DFT results

r²SCAN+SOC predicts that hole-type charge carriers in CuBaSb (#194) (remark: The undoped crystal's own electrons and holes change the coefficient by 10 μV/K or more up to 10²⁰ per cm³ at 300 K, up to 10²⁰ at 600 K and up to 10²⁰ at 900 K, and the second set's often at heavier doping and lower temperature too. Those values, of which some even have their sign reversed, hang on the overlap, and on giving electrons and holes the same relaxation time. r2SCAN can close a real gap. HSE06 gives these bands no gap) has a Seebeck coefficient at 300 K and a carrier concentration of 1e+18 cm⁻³ of -16 μV/K, a Seebeck coefficient at 300 K and a carrier concentration of 1e+19 cm⁻³ of -12 μV/K, a Seebeck coefficient at 300 K and a carrier concentration of 1e+20 cm⁻³ of 29 μV/K and a Seebeck coefficient at 300 K and a carrier concentration of 1e+21 cm⁻³ of 15 μV/K.